Computed values

## Cu$_2$ZrTe$_3$ (No. 11)
r2SCAN+rVV10 results
energy per unit area required to peel a layer from the bulk: 18.4 meV Å⁻²
exfoliation energy per atom: 70 meV atom⁻¹
exfoliation energy from a more stable stacking: 19.5 meV Å⁻²

## Sn3Se3S (P21/m)
r2SCAN+rVV10 results
energy per unit area required to peel a layer from the bulk: 30.0 meV Å⁻²
exfoliation energy per atom: 89 meV atom⁻¹
monolayer ionization energy: 5.06 eV

## LaB (No. 63)
r2SCAN+rVV10 results
energy per unit area required to peel a layer from the bulk: 74.4 meV Å⁻²
exfoliation energy per atom: 223 meV atom⁻¹
monolayer density of states at the Fermi level: 0.68 per eV per atom
single-layer work function Φ: 3.33 eV
single-layer total magnetization: 0.27 μB per formula unit

## NaBrF$_6$ (No. 12)
r2SCAN+rVV10 results
energy per unit area required to peel a layer from the bulk: 13.1 meV Å⁻²
exfoliation energy per atom: 44 meV atom⁻¹
monolayer ionization energy: 9.06 eV
monolayer electron affinity: 4.73 eV

## InSe (R3m)
r2SCAN+rVV10 results
energy per unit area required to peel a layer from the bulk: 15.2 meV Å⁻²
exfoliation energy per atom: 53 meV atom⁻¹
monolayer ionization energy: 6.27 eV
monolayer electron affinity: 4.20 eV

## CuSbSe$_2$ (No. 160)
r2SCAN+rVV10 results
energy per unit area required to peel a layer from the bulk: 22.3 meV Å⁻²
exfoliation energy per atom: 75 meV atom⁻¹
monolayer density of states at the Fermi level: 0.20 per eV per atom
valence–conduction band overlap in the monolayer: 0.40 eV
vacuum potential jump across the isolated layer: 0.25 eV

## Sr$_2$CoIr (No. 160)
r2SCAN+rVV10 results
energy per unit area required to peel a layer from the bulk: 45.9 meV Å⁻²
exfoliation energy per atom: 168 meV atom⁻¹
monolayer density of states at the Fermi level: 0.74 per eV per atom
single-layer work function Φ: 2.94 eV
single-layer total magnetization: 2.53 μB per formula unit

## ZrSiTe (P4/nmm)
r2SCAN+rVV10 results
energy per unit area required to peel a layer from the bulk: 28.6 meV Å⁻²
exfoliation energy per atom: 65 meV atom⁻¹
monolayer density of states at the Fermi level: 0.24 per eV per atom
single-layer work function Φ: 4.89 eV
layer height h from lowest to highest nucleus: 7.04 Å

## ZrTe$_2$ (No. 166)
r2SCAN+rVV10 results
energy per unit area required to peel a layer from the bulk: 17.8 meV Å⁻²
exfoliation energy per atom: 82 meV atom⁻¹
exfoliation energy from a more stable stacking: 21.3 meV Å⁻²
monolayer density of states at the Fermi level: 0.21 per eV per atom
valence–conduction band overlap in the monolayer: 0.17 eV

## SrCaI2Br2 (C2/m)
r2SCAN+rVV10 results
energy per unit area required to peel a layer from the bulk: 8.8 meV Å⁻²
exfoliation energy per atom: 51 meV atom⁻¹
exfoliation energy from a more stable stacking: 9.6 meV Å⁻²
monolayer ionization energy: 7.27 eV

## WS$_2$ (No. 194)
r2SCAN+rVV10 results
energy per unit area required to peel a layer from the bulk: 22.6 meV Å⁻²
exfoliation energy per atom: 65 meV atom⁻¹
monolayer ionization energy: 5.96 eV
monolayer electron affinity: 3.99 eV

## Ti2Se2S (R-3m)
r2SCAN+rVV10 results
energy per unit area required to peel a layer from the bulk: 24.4 meV Å⁻²
exfoliation energy per atom: 52 meV atom⁻¹
monolayer density of states at the Fermi level: 0.46 per eV per atom
single-layer work function Φ: 5.31 eV
layer height h from lowest to highest nucleus: 5.85 Å

## Mg$_2$Al$_2$Se$_5$ (No. 164)
r2SCAN+rVV10 results
energy per unit area required to peel a layer from the bulk: 14.5 meV Å⁻²
exfoliation energy per atom: 21 meV atom⁻¹
monolayer ionization energy: 5.18 eV
monolayer electron affinity: 3.21 eV
layer height h from lowest to highest nucleus: 12.70 Å

## La$_2$BC (No. 12)
r2SCAN+rVV10 results
energy per unit area required to peel a layer from the bulk: 65.9 meV Å⁻²
exfoliation energy per atom: 224 meV atom⁻¹
monolayer density of states at the Fermi level: 0.67 per eV per atom
single-layer work function Φ: 3.16 eV
single-layer total magnetization: 0.18 μB per formula unit

## BaRhB (No. 129)
r2SCAN+rVV10 results
energy per unit area required to peel a layer from the bulk: 44.7 meV Å⁻²
exfoliation energy per atom: 114 meV atom⁻¹
single-layer work function Φ: 2.79 eV
layer height h from lowest to highest nucleus: 5.39 Å
strain ε of the layer when freed from the bulk: -0.2 %

## C$_{14}$H$_{10}$MnN$_6$Ni (No. 12)
r2SCAN+rVV10 results
energy per unit area required to peel a layer from the bulk: 22.7 meV Å⁻²
exfoliation energy per atom: 36 meV atom⁻¹
monolayer ionization energy: 3.61 eV
monolayer electron affinity: 1.73 eV

## Hg$_3$(BO$_3$)$_2$ (No. 167)
r2SCAN+rVV10 results
energy per unit area required to peel a layer from the bulk: 33.8 meV Å⁻²
exfoliation energy per atom: 215 meV atom⁻¹
monolayer ionization energy: 6.75 eV

## PdZr$_2$Se$_6$ (No. 12)
r2SCAN+rVV10 results
energy per unit area required to peel a layer from the bulk: 19.9 meV Å⁻²
exfoliation energy per atom: 72 meV atom⁻¹
monolayer density of states at the Fermi level: 0.37 per eV per atom
single-layer work function Φ: 5.91 eV
layer height h from lowest to highest nucleus: 4.00 Å

## TiIrSe$_4$ (No. 12)
r2SCAN+rVV10 results
energy per unit area required to peel a layer from the bulk: 23.0 meV Å⁻²
exfoliation energy per atom: 80 meV atom⁻¹
monolayer density of states at the Fermi level: 0.62 per eV per atom
single-layer work function Φ: 5.41 eV
layer height h from lowest to highest nucleus: 3.16 Å

## BiSbTe$_2$S (No. 160)
r2SCAN+rVV10 results
energy per unit area required to peel a layer from the bulk: 19.1 meV Å⁻²
exfoliation energy per atom: 59 meV atom⁻¹
vacuum potential jump across the isolated layer: 0.13 eV

## Sr2IBr3 (R-3m)
r2SCAN+rVV10 results
energy per unit area required to peel a layer from the bulk: 9.1 meV Å⁻²
exfoliation energy per atom: 57 meV atom⁻¹
monolayer ionization energy: 7.55 eV
monolayer electron affinity: 2.28 eV

## C16H8Cl2N6NiO4 (P-1)
r2SCAN+rVV10 results
energy per unit area required to peel a layer from the bulk: 20.4 meV Å⁻²
exfoliation energy per atom: 33 meV atom⁻¹
monolayer ionization energy: 5.69 eV
monolayer electron affinity: 4.89 eV
single-layer total magnetization: 2 μB per formula unit

## TaNi2S3 (P21/m)
r2SCAN+rVV10 results
energy per unit area required to peel a layer from the bulk: 23.6 meV Å⁻²
exfoliation energy per atom: 70 meV atom⁻¹
monolayer density of states at the Fermi level: 0.64 per eV per atom
single-layer work function Φ: 5.44 eV
layer height h from lowest to highest nucleus: 3.23 Å

## MnS$_5$F (No. 1)
r2SCAN+rVV10 results
energy per unit area required to peel a layer from the bulk: 26.8 meV Å⁻²
exfoliation energy per atom: 72 meV atom⁻¹
monolayer density of states at the Fermi level: 0.17 per eV per atom
valence–conduction band overlap in the monolayer: 0.11 eV
vacuum potential jump across the isolated layer: 2.04 eV

## Cu(IO$_3$)$_2$·2H$_2$O (No. 14)
r2SCAN+rVV10 results
energy per unit area required to peel a layer from the bulk: 65.4 meV Å⁻²
exfoliation energy per atom: 114 meV atom⁻¹
monolayer ionization energy: 7.11 eV

## Nd$_2$Te$_5$ (No. 63)
r2SCAN+rVV10 results
remark: 4f levels left out
energy per unit area required to peel a layer from the bulk: 22.5 meV Å⁻²
exfoliation energy per atom: 31 meV atom⁻¹
monolayer density of states at the Fermi level: 0.17 per eV per atom
single-layer work function Φ: 5.04 eV
layer height h from lowest to highest nucleus: 18.57 Å

## PdCr3Te8 (R-3m)
r2SCAN+rVV10 results
energy per unit area required to peel a layer from the bulk: 23.2 meV Å⁻²
exfoliation energy per atom: 97 meV atom⁻¹
exfoliation energy from a more stable stacking: 26.5 meV Å⁻²
monolayer density of states at the Fermi level: 0.28 per eV per atom
single-layer work function Φ: 5.35 eV

## LiCdI$_3$ (No. 12)
r2SCAN+rVV10 results
energy per unit area required to peel a layer from the bulk: 13.1 meV Å⁻²
exfoliation energy per atom: 41 meV atom⁻¹
monolayer ionization energy: 6.78 eV

## SnGeO$_3$ (No. 14)
r2SCAN+rVV10 results
energy per unit area required to peel a layer from the bulk: 11.5 meV Å⁻²
exfoliation energy per atom: 30 meV atom⁻¹
exfoliation energy from a more stable stacking: 14.8 meV Å⁻²
monolayer ionization energy: 6.15 eV

## Ca(PF$_6$)$_2$ (No. 115)
r2SCAN+rVV10 results
energy per unit area required to peel a layer from the bulk: 10.0 meV Å⁻²
exfoliation energy per atom: 17 meV atom⁻¹
monolayer ionization energy: 10.89 eV
monolayer electron affinity: 1.79 eV

## SnTaS$_4$ (No. 12)
r2SCAN+rVV10 results
energy per unit area required to peel a layer from the bulk: 18.5 meV Å⁻²
exfoliation energy per atom: 71 meV atom⁻¹
monolayer density of states at the Fermi level: 0.47 per eV per atom
single-layer work function Φ: 5.56 eV
layer height h from lowest to highest nucleus: 2.85 Å

## Ta$_2$CS$_2$ (No. 166)
r2SCAN+rVV10 results
energy per unit area required to peel a layer from the bulk: 25.0 meV Å⁻²
exfoliation energy per atom: 47 meV atom⁻¹
exfoliation energy from a more stable stacking: 25.2 meV Å⁻²
monolayer density of states at the Fermi level: 0.26 per eV per atom
single-layer work function Φ: 5.58 eV